Computed values

InGaZnO4 (space group P2/m), Ir on Ga's site, Ga and Zn ordered in rows, charge 0, spin 1, about Cs symmetry, nucleus: In with 6 O at 2.15 to 2.23 Å, 3.65 Å from the atom with the most spin, mean of 2 alike by DD-PBE0 on HSE06 geometries (remark: the isotropic part lacks core polarization) → ¹¹⁵In isotropic hyperfine constant 2.76 MHz, ¹¹⁵In anisotropic HF coupling A_aniso (A∥ = A_iso + 2A_aniso) 0.48 MHz
bixbyite In2O3 (space group Ia-3), Al on In's site next to Zn on In's site, charge 0, spin 1/2, on the In site with 6 O at a mean 2.18 Å and the In site with 6 O at a mean 2.19 Å, about C1 symmetry, nucleus: In with 6 O at 2.13 to 2.35 Å, 2.35 Å from the atom with the most spin by r2SCAN on HSE06 geometries (remark: a lower, rearranged state exists; the isotropic part lacks core polarization) → ¹¹⁵In isotropic hyperfine constant -40.4 MHz, ¹¹⁵In anisotropic HF coupling A_aniso (A∥ = A_iso + 2A_aniso) -2.21 MHz
monoclinic gallium oxide, Be on the Ga site adjacent to In on the Ga site, charge 0, spin 1/2, on the Ga site with 4 O at a mean 1.84 Å and the Ga site with 6 O at a mean 2.00 Å, about C1 symmetry, nucleus: In with 6 O at 2.06 to 2.22 Å, part of the defect, 2.22 Å from the atom with the most spin by r2SCAN on HSE06 geometries (remark: the isotropic part lacks core polarization) → ¹¹⁵In isotropic hyperfine constant -80.4 MHz, ¹¹⁵In anisotropic HF coupling A_aniso (A∥ = A_iso + 2A_aniso) -2.93 MHz
tetragonal rutile tin dioxide, Ga on the Sn site adjacent to In on the Sn site, charge -1, spin 1/2, about Cs symmetry, nucleus: In with 6 O at 2.11 to 2.28 Å, part of the defect, 2.28 Å from the atom with the most spin by r2SCAN on HSE06 geometries (remark: the isotropic part lacks core polarization) → ¹¹⁵In isotropic hyperfine constant -58.7 MHz, ¹¹⁵In anisotropic HF coupling A_aniso (A∥ = A_iso + 2A_aniso) -2.14 MHz
indium phosphide, Ge on the P site, charge 0, spin 1/2, about C1 symmetry, nucleus: In with 3 P at 2.54 to 2.57 Å and 1 Ge at 2.70 Å, 2.7 Å from the atom with the most spin by r2SCAN on HSE06 geometries (remark: sensitive to the k-mesh; the isotropic part lacks core polarization; in a test radical the isotropic part was over 25% off the all-electron value) → ¹¹⁵In isotropic hyperfine constant 2.64 MHz, ¹¹⁵In anisotropic HF coupling A_aniso (A∥ = A_iso + 2A_aniso) 55.4 MHz
gallium nitride, In on the Ga site adjacent to a vacancy on the Ga sublattice, charge -2, spin 1/2, about Cs symmetry, nucleus: In with 4 N at 2.07 to 2.17 Å, part of the defect, 2.07 Å from the atom with the most spin by PBEsol on HSE06 geometries (remark: the isotropic part lacks core polarization) → ¹¹⁵In isotropic hyperfine constant -126 MHz, ¹¹⁵In anisotropic HF coupling A_aniso (A∥ = A_iso + 2A_aniso) -1.12 MHz